Calculated properties

1. (110) Ir<sub>2</sub>InGa surface (P4/mmm, #123), 10.5 Å thick: r2SCAN+SOC work function 4.8 eV
2. CaMgAuAl (C2/m), (001) surface, 7.6 Å film: DFT (PBEsol) work function 3.3 eV
3. SrAuCuGe2 (I-4m2), (100) surface, 10.9 Å film: r2SCAN+SOC work function 3.9 eV
4. TaCoAl2 (P4/mmm), (110) surface, 8.0 Å film: DFT (PBEsol) work function 4.5 eV